Computed values

With HSE06 + SOC, we obtain for electrons in CuGaTeSe (Cc) a 900 K Seebeck coefficient when doped to 1e+18 carriers per cubic centimeter of -409 uV/K, a 900 K Seebeck coefficient when doped to 1e+19 carriers per cubic centimeter of -235 uV/K and a 900 K Seebeck coefficient when doped to 1e+20 carriers per cubic centimeter of -150 uV/K.
With HSE06 + SOC, we obtain for holes in MgNaO₆WY (P2₁) (remark: The holes are so heavy that they may hop rather than move in bands, which the calculation assumes) a 900 K Seebeck coefficient when doped to 1e+18 carriers per cubic centimeter of 861 uV/K, a 900 K Seebeck coefficient when doped to 1e+19 carriers per cubic centimeter of 663 uV/K, a 900 K Seebeck coefficient when doped to 1e+20 carriers per cubic centimeter of 465 uV/K and a 900 K Seebeck coefficient when doped to 1e+21 carriers per cubic centimeter of 268 uV/K.
Calculations on holes in AsInSe₃ (Cmc2₁) with HSE06 + SOC yield a 900 K Seebeck coefficient when doped to 1e+18 carriers per cubic centimeter of 684 uV/K, a 900 K Seebeck coefficient when doped to 1e+19 carriers per cubic centimeter of 500 uV/K, a 900 K Seebeck coefficient when doped to 1e+20 carriers per cubic centimeter of 307 uV/K and a 900 K Seebeck coefficient when doped to 1e+21 carriers per cubic centimeter of 127 uV/K.
Calculations on holes in Ga₄O₇Sr (Pmn2₁) with HSE06 + SOC yield a 900 K Seebeck coefficient when doped to 1e+18 carriers per cubic centimeter of 817 uV/K, a 900 K Seebeck coefficient when doped to 1e+19 carriers per cubic centimeter of 619 uV/K, a 900 K Seebeck coefficient when doped to 1e+20 carriers per cubic centimeter of 420 uV/K and a 900 K Seebeck coefficient when doped to 1e+21 carriers per cubic centimeter of 221 uV/K.
With HSE06 + SOC, we obtain for conduction-band electrons in GaSe₂Tl (I4/mcm) a 900 K Seebeck coefficient when doped to 1e+18 carriers per cubic centimeter of -358 uV/K, a 900 K Seebeck coefficient when doped to 1e+19 carriers per cubic centimeter of -328 uV/K and a 900 K Seebeck coefficient when doped to 1e+20 carriers per cubic centimeter of -158 uV/K.
With HSE06 + SOC, we obtain for holes in RhTeY (F4̄3m) a 900 K Seebeck coefficient when doped to 1e+18 carriers per cubic centimeter of 482 uV/K, a 900 K Seebeck coefficient when doped to 1e+19 carriers per cubic centimeter of 348 uV/K, a 900 K Seebeck coefficient when doped to 1e+20 carriers per cubic centimeter of 178 uV/K and a 900 K Seebeck coefficient when doped to 1e+21 carriers per cubic centimeter of 78 uV/K.
With HSE06 + SOC, we obtain for conduction-band electrons in B₂CaO₆Ti (R3̄) (remark: The electrons are so heavy that they may hop rather than move in bands, which the calculation assumes) a 900 K Seebeck coefficient when doped to 1e+18 carriers per cubic centimeter of -896 uV/K, a 900 K Seebeck coefficient when doped to 1e+19 carriers per cubic centimeter of -698 uV/K, a 900 K Seebeck coefficient when doped to 1e+20 carriers per cubic centimeter of -500 uV/K and a 900 K Seebeck coefficient when doped to 1e+21 carriers per cubic centimeter of -301 uV/K.
With r2SCAN + SOC, we obtain for electrons in Li5Pt2H9 (I4/mcm) (remark: The undoped crystal's own electrons and holes change the coefficient by 10 μV/K or more up to 10¹⁸ per cm³ at 300 K, up to 10¹⁹ at 600 K and up to 10²⁰ at 900 K, and the second set's often at heavier doping and lower temperature too. Those values hang on the gap, and on giving electrons and holes the same relaxation time. r2SCAN usually makes a gap too narrow. HSE06 gives these bands a gap of 0.78 eV) a 900 K Seebeck coefficient when doped to 1e+18 carriers per cubic centimeter of -108 uV/K, a 900 K Seebeck coefficient when doped to 1e+19 carriers per cubic centimeter of -125 uV/K and a 900 K Seebeck coefficient when doped to 1e+20 carriers per cubic centimeter of -138 uV/K.
With r2SCAN + SOC, we obtain for conduction-band electrons in Cu₂S₃Sn (Cmc2₁) (remark: The undoped crystal's own electrons and holes change the coefficient by 10 μV/K or more up to 10¹⁸ per cm³ at 300 K, up to 10¹⁹ at 600 K and up to 10²⁰ at 900 K, and the second set's often at heavier doping and lower temperature too. Those values hang on the gap, and on giving electrons and holes the same relaxation time. r2SCAN usually makes a gap too narrow. HSE06 gives these bands a gap of 0.70 eV) a 900 K Seebeck coefficient when doped to 1e+18 carriers per cubic centimeter of -65 uV/K, a 900 K Seebeck coefficient when doped to 1e+19 carriers per cubic centimeter of -79 uV/K and a 900 K Seebeck coefficient when doped to 1e+20 carriers per cubic centimeter of -124 uV/K.
With HSE06 + SOC, we obtain for conduction-band electrons in Al₂F₂K₂O₃ (C2/m) a 900 K Seebeck coefficient when doped to 1e+18 carriers per cubic centimeter of -546 uV/K, a 900 K Seebeck coefficient when doped to 1e+19 carriers per cubic centimeter of -350 uV/K and a 900 K Seebeck coefficient when doped to 1e+20 carriers per cubic centimeter of -166 uV/K.
Calculations on electrons in SbF5 (C2/c) with HSE06 + SOC yield a 900 K Seebeck coefficient when doped to 1e+18 carriers per cubic centimeter of -614 uV/K, a 900 K Seebeck coefficient when doped to 1e+19 carriers per cubic centimeter of -416 uV/K, a 900 K Seebeck coefficient when doped to 1e+20 carriers per cubic centimeter of -225 uV/K and a 900 K Seebeck coefficient when doped to 1e+21 carriers per cubic centimeter of -79 uV/K.
With HSE06 + SOC, we obtain for holes in CsS₃ (P1̄) a 900 K Seebeck coefficient when doped to 1e+18 carriers per cubic centimeter of 723 uV/K, a 900 K Seebeck coefficient when doped to 1e+19 carriers per cubic centimeter of 524 uV/K, a 900 K Seebeck coefficient when doped to 1e+20 carriers per cubic centimeter of 326 uV/K and a 900 K Seebeck coefficient when doped to 1e+21 carriers per cubic centimeter of 130 uV/K.
Calculations on holes in Sr2B2O5 (P21/c) with r2SCAN + SOC (remark: The holes are so heavy that they may hop rather than move in bands, which the calculation assumes) yield a 900 K Seebeck coefficient when doped to 1e+18 carriers per cubic centimeter of 788 uV/K, a 900 K Seebeck coefficient when doped to 1e+19 carriers per cubic centimeter of 590 uV/K, a 900 K Seebeck coefficient when doped to 1e+20 carriers per cubic centimeter of 392 uV/K and a 900 K Seebeck coefficient when doped to 1e+21 carriers per cubic centimeter of 192 uV/K.
Calculations on holes in BCa₂N₃Sr (P4/mmm) with r2SCAN + SOC (remark: The undoped crystal's own electrons and holes change the coefficient by 10 μV/K or more up to 10¹⁹ per cm³ at 600 K and up to 10¹⁹ at 900 K, and the second set's often at heavier doping and lower temperature too. Those values, of which some even have their sign reversed, hang on the gap, and on giving electrons and holes the same relaxation time. r2SCAN usually makes a gap too narrow. HSE06 gives these bands a gap of 0.87 eV) yield a 900 K Seebeck coefficient when doped to 1e+18 carriers per cubic centimeter of -44 uV/K, a 900 K Seebeck coefficient when doped to 1e+19 carriers per cubic centimeter of 216 uV/K, a 900 K Seebeck coefficient when doped to 1e+20 carriers per cubic centimeter of 291 uV/K and a 900 K Seebeck coefficient when doped to 1e+21 carriers per cubic centimeter of 112 uV/K.
With HSE06 + SOC, we obtain for holes in Ba(H2PO2)2 (Ccce) a 900 K Seebeck coefficient when doped to 1e+18 carriers per cubic centimeter of 735 uV/K, a 900 K Seebeck coefficient when doped to 1e+19 carriers per cubic centimeter of 536 uV/K, a 900 K Seebeck coefficient when doped to 1e+20 carriers per cubic centimeter of 339 uV/K and a 900 K Seebeck coefficient when doped to 1e+21 carriers per cubic centimeter of 152 uV/K.
With HSE06 + SOC, we obtain for conduction-band electrons in hilgardite-1A (Ca₂B₅O₉Cl·H₂O) a 900 K Seebeck coefficient when doped to 1e+18 carriers per cubic centimeter of -565 uV/K, a 900 K Seebeck coefficient when doped to 1e+19 carriers per cubic centimeter of -368 uV/K and a 900 K Seebeck coefficient when doped to 1e+20 carriers per cubic centimeter of -181 uV/K.
Calculations on holes in CaMg2Sb2 (P-3m1) with HSE06 + SOC yield a 900 K Seebeck coefficient when doped to 1e+18 carriers per cubic centimeter of 544 uV/K, a 900 K Seebeck coefficient when doped to 1e+19 carriers per cubic centimeter of 355 uV/K and a 900 K Seebeck coefficient when doped to 1e+20 carriers per cubic centimeter of 181 uV/K.
Calculations on conduction-band electrons in As₄BeCdSi₂ (I4̄) with r2SCAN + SOC yield a 900 K Seebeck coefficient when doped to 1e+18 carriers per cubic centimeter of -695 uV/K, a 900 K Seebeck coefficient when doped to 1e+19 carriers per cubic centimeter of -498 uV/K, a 900 K Seebeck coefficient when doped to 1e+20 carriers per cubic centimeter of -306 uV/K and a 900 K Seebeck coefficient when doped to 1e+21 carriers per cubic centimeter of -144 uV/K.
Calculations on electrons in C5H6BiCl4N (Cc) with r2SCAN + SOC yield a 900 K Seebeck coefficient when doped to 1e+18 carriers per cubic centimeter of -725 uV/K, a 900 K Seebeck coefficient when doped to 1e+19 carriers per cubic centimeter of -527 uV/K, a 900 K Seebeck coefficient when doped to 1e+20 carriers per cubic centimeter of -329 uV/K and a 900 K Seebeck coefficient when doped to 1e+21 carriers per cubic centimeter of -134 uV/K.
Calculations on conduction-band electrons in AgO₆SbSr₂ (P2₁/c) with HSE06 + SOC yield a 900 K Seebeck coefficient when doped to 1e+18 carriers per cubic centimeter of -819 uV/K, a 900 K Seebeck coefficient when doped to 1e+19 carriers per cubic centimeter of -620 uV/K, a 900 K Seebeck coefficient when doped to 1e+20 carriers per cubic centimeter of -421 uV/K and a 900 K Seebeck coefficient when doped to 1e+21 carriers per cubic centimeter of -219 uV/K.
With HSE06 + SOC, we obtain for conduction-band electrons in As₂Ge (Pbam) a 900 K Seebeck coefficient when doped to 1e+18 carriers per cubic centimeter of -630 uV/K, a 900 K Seebeck coefficient when doped to 1e+19 carriers per cubic centimeter of -435 uV/K, a 900 K Seebeck coefficient when doped to 1e+20 carriers per cubic centimeter of -254 uV/K and a 900 K Seebeck coefficient when doped to 1e+21 carriers per cubic centimeter of -115 uV/K.
With r2SCAN + SOC, we obtain for conduction-band electrons in B₂Ba₂S₆Sr (C2/m) a 900 K Seebeck coefficient when doped to 1e+18 carriers per cubic centimeter of -687 uV/K, a 900 K Seebeck coefficient when doped to 1e+19 carriers per cubic centimeter of -489 uV/K, a 900 K Seebeck coefficient when doped to 1e+20 carriers per cubic centimeter of -298 uV/K and a 900 K Seebeck coefficient when doped to 1e+21 carriers per cubic centimeter of -132 uV/K.
Calculations on holes in ordered Ga₀.₈₇₅Al₀.₁₂₅Sb (F4̄3m) with HSE06 + SOC yield a 900 K Seebeck coefficient when doped to 1e+18 carriers per cubic centimeter of 456 uV/K, a 900 K Seebeck coefficient when doped to 1e+19 carriers per cubic centimeter of 356 uV/K and a 900 K Seebeck coefficient when doped to 1e+20 carriers per cubic centimeter of 179 uV/K.
With r2SCAN + SOC, we obtain for holes in AsInOSr (P6₃mc) a 900 K Seebeck coefficient when doped to 1e+18 carriers per cubic centimeter of 611 uV/K, a 900 K Seebeck coefficient when doped to 1e+19 carriers per cubic centimeter of 415 uV/K, a 900 K Seebeck coefficient when doped to 1e+20 carriers per cubic centimeter of 235 uV/K and a 900 K Seebeck coefficient when doped to 1e+21 carriers per cubic centimeter of 99 uV/K.
With r2SCAN + SOC, we obtain for holes in LiInS2 (Pna21) a 900 K Seebeck coefficient when doped to 1e+18 carriers per cubic centimeter of 765 uV/K, a 900 K Seebeck coefficient when doped to 1e+19 carriers per cubic centimeter of 566 uV/K, a 900 K Seebeck coefficient when doped to 1e+20 carriers per cubic centimeter of 369 uV/K and a 900 K Seebeck coefficient when doped to 1e+21 carriers per cubic centimeter of 179 uV/K.
With r2SCAN + SOC, we obtain for holes in HfLa₂O₆Sr (R3) a 900 K Seebeck coefficient when doped to 1e+18 carriers per cubic centimeter of 854 uV/K, a 900 K Seebeck coefficient when doped to 1e+19 carriers per cubic centimeter of 655 uV/K, a 900 K Seebeck coefficient when doped to 1e+20 carriers per cubic centimeter of 457 uV/K and a 900 K Seebeck coefficient when doped to 1e+21 carriers per cubic centimeter of 259 uV/K.
With r2SCAN + SOC, we obtain for holes in Ca₂MoO₅ (C2) a 900 K Seebeck coefficient when doped to 1e+18 carriers per cubic centimeter of 808 uV/K, a 900 K Seebeck coefficient when doped to 1e+19 carriers per cubic centimeter of 610 uV/K, a 900 K Seebeck coefficient when doped to 1e+20 carriers per cubic centimeter of 411 uV/K and a 900 K Seebeck coefficient when doped to 1e+21 carriers per cubic centimeter of 214 uV/K.
With r2SCAN + SOC, we obtain for conduction-band electrons in Ca₅FP₃ (P6₃/mcm) (remark: The undoped crystal's own electrons and holes change the coefficient by 10 μV/K or more up to 10¹⁸ per cm³ at 900 K, and the second set's often at heavier doping and lower temperature too. Those values hang on the gap, and on giving electrons and holes the same relaxation time. r2SCAN usually makes a gap too narrow. HSE06 gives these bands a gap of 1.33 eV) a 900 K Seebeck coefficient when doped to 1e+18 carriers per cubic centimeter of -458 uV/K, a 900 K Seebeck coefficient when doped to 1e+19 carriers per cubic centimeter of -561 uV/K, a 900 K Seebeck coefficient when doped to 1e+20 carriers per cubic centimeter of -367 uV/K and a 900 K Seebeck coefficient when doped to 1e+21 carriers per cubic centimeter of -178 uV/K.
With r2SCAN + SOC, we obtain for holes in BaMgO₆SrTe (F4̄3m) a 900 K Seebeck coefficient when doped to 1e+18 carriers per cubic centimeter of 841 uV/K, a 900 K Seebeck coefficient when doped to 1e+19 carriers per cubic centimeter of 643 uV/K, a 900 K Seebeck coefficient when doped to 1e+20 carriers per cubic centimeter of 445 uV/K and a 900 K Seebeck coefficient when doped to 1e+21 carriers per cubic centimeter of 247 uV/K.
With r2SCAN + SOC, we obtain for holes in Nb2Ru3Sn2 (R3m) (remark: The undoped crystal's own electrons and holes change the coefficient by 10 μV/K or more up to 10¹⁸ per cm³ at 300 K, up to 10¹⁹ at 600 K and up to 10²⁰ at 900 K, and the second set's often at heavier doping and lower temperature too. Those values, of which some even have their sign reversed, hang on the gap, and on giving electrons and holes the same relaxation time. HSE06 gives these bands a gap of 0.69 eV) a 900 K Seebeck coefficient when doped to 1e+18 carriers per cubic centimeter of -66 uV/K, a 900 K Seebeck coefficient when doped to 1e+19 carriers per cubic centimeter of -26 uV/K, a 900 K Seebeck coefficient when doped to 1e+20 carriers per cubic centimeter of 223 uV/K and a 900 K Seebeck coefficient when doped to 1e+21 carriers per cubic centimeter of 149 uV/K.
Calculations on holes in ordered Mg₀.₅Zn₀.₅Te (Cm) with r2SCAN + SOC yield a 900 K Seebeck coefficient when doped to 1e+18 carriers per cubic centimeter of 654 uV/K, a 900 K Seebeck coefficient when doped to 1e+19 carriers per cubic centimeter of 457 uV/K, a 900 K Seebeck coefficient when doped to 1e+20 carriers per cubic centimeter of 264 uV/K and a 900 K Seebeck coefficient when doped to 1e+21 carriers per cubic centimeter of 99 uV/K.
With r2SCAN + SOC, we obtain for conduction-band electrons in MoN₄Zn₃ (Pmn2₁) a 900 K Seebeck coefficient when doped to 1e+18 carriers per cubic centimeter of -812 uV/K, a 900 K Seebeck coefficient when doped to 1e+19 carriers per cubic centimeter of -613 uV/K, a 900 K Seebeck coefficient when doped to 1e+20 carriers per cubic centimeter of -415 uV/K and a 900 K Seebeck coefficient when doped to 1e+21 carriers per cubic centimeter of -218 uV/K.